Computed values

With HSE06 on r2SCAN geometries, we obtain for an O atom (bonded to 2 Ga and 2 Zn; 2.95 Å from the defect) at an O vacancy holding one H (charge -1; as H on metal; the missing O was bonded to 3 Ga; nearest metals Ga at 1.2 Å, Ga at 1.8 Å, Ga at 2.8 Å, Ga at 2.9 Å and Zn at 3.5 Å) in amorphous oxide of Ga and Zn in the atomic ratio 2:1 (remark: such values missed their lab check; a learned potential made the glass; metals trap two of the electrons) a ¹⁷O C_Q of 1.76 MHz.
With r²SCAN, we obtain for an O atom (bonded to 1 In and 3 Zn; to 2 In and 2 Zn without the defect; 1.99 Å from the defect) at an O vacancy holding one H (charge -1; as H on metal; the missing O was bonded to 1 In and 2 Zn; nearest metals Zn at 1.7 Å, Zn at 1.9 Å, In at 2.1 Å, Zn at 3.3 Å and Zn at 3.5 Å) in amorphous oxide of In and Zn in the atomic ratio 1:1 (remark: such values missed their lab check; a learned potential made the glass; it may ionize in a larger cell; metals trap two of the electrons, and in HSE06 such forms are almost never as stable as charge +1) a ¹⁷O C_Q of 3.74 MHz and a ηQ of 0.78.
With HSE06 on r2SCAN geometries, we obtain for an O atom (bonded to 1 In, 1 Ga and 1 Zn; 2.41 Å from the defect) at an O vacancy with two H 2.2 and 4.7 Å away (charge +2; as one H on metal and a hydroxyl; the missing O was bonded to 2 In, 1 Ga and 1 Zn; the metals nearest to the vacant site are Zn at 2.0 Å, Ga at 2.1 Å, In at 2.5 Å, In at 2.9 Å and Ga at 3.2 Å) in amorphous multicomponent oxide with In, Ga and Zn cations in a mole ratio of 1:2:1 (remark: such values missed their lab check; a learned potential made the glass) a ¹⁷O C_Q of 5.75 MHz.
Calculations on an O atom (bonded to 3 In at 2.05 to 2.07 Å) in amorphous multicomponent oxide with In, Ga and Zn cations in a mole ratio of 1:1:2 (defect-free quenched configuration #7) with HSE06 on r2SCAN geometries (remark: such values missed their lab check; a learned potential made the glass) yield a ¹⁷O C_Q of 5.22 MHz.
With r²SCAN, we obtain for an O atom (bonded to 3 In; 2.29 Å from the defect) at an O vacancy with one H 2.9 Å away (charge -1; as H on metal; the missing O was bonded to 3 In and 1 Zn; the metals nearest to the vacant site are In at 1.9 Å, In at 2.1 Å, Zn at 2.2 Å, In at 2.2 Å and In at 3.6 Å) in amorphous multicomponent oxide with In, Ga and Zn cations in a mole ratio of 4:1:1 (remark: such values missed their lab check; a learned potential made the glass; it may ionize in a larger cell; metals trap two of the electrons, and in HSE06 such forms are almost never as stable as charge +1) a ¹⁷O C_Q of 3.69 MHz and a ηQ of 0.53.
Calculations on an O atom (of a hydroxyl; neighbours In at 2.18 Å (which has 5 O), In at 2.22 Å (6 O), In at 2.55 Å (6 O); H at 0.971 Å; 0.97 Å from the defect) at interstitial H (charge +1; as a hydroxyl; nearest metals In at 2.6 Å, In at 2.7 Å, In at 2.7 Å, Zn at 2.9 Å and Ga at 2.9 Å) in amorphous multicomponent oxide with In, Ga and Zn cations in a mole ratio of 5:1:6 with LAK on r2SCAN geometries (remark: such values missed their lab check; a learned potential made the glass; includes a lasting rearrangement of the glass) yield a ¹⁷O C_Q of -6.25 MHz and a ηQ of 0.59.
With HSE06 on r2SCAN geometries, we obtain for an O atom (bonded to 2 In and 2 Zn; 2.80 Å from the defect) at an O vacancy holding two H (charge +2; as one H on metal and a hydroxyl; the missing O was bonded to 2 In and 2 Zn; nearest metals Zn at 1.9 Å, Zn at 1.9 Å, In at 2.6 Å, In at 2.9 Å and Zn at 3.3 Å) in amorphous In-Zn oxide (In:Zn = 1:5) (remark: such values missed their lab check; a learned potential made the glass) a ¹⁷O C_Q of 2.86 MHz.
With HSE06 on r2SCAN geometries, we obtain for an O atom (of a hydroxyl; neighbours Ga at 1.93 Å (which has 5 O), Ga at 2.11 Å (4 O); H at 0.968 Å; 0.97 Å from the defect) at interstitial H (charge -1; as a hydroxyl; nearest metals Ga at 2.4 Å, Ga at 2.6 Å, Zn at 2.7 Å, Ga at 3.0 Å and Ga at 3.2 Å) in amorphous oxide of Ga and Zn in the atomic ratio 5:1 (remark: such values missed their lab check; a learned potential made the glass; metals trap two of the electrons; includes a lasting rearrangement of the glass) a ¹⁷O C_Q of 7.70 MHz and a ηQ of 0.73.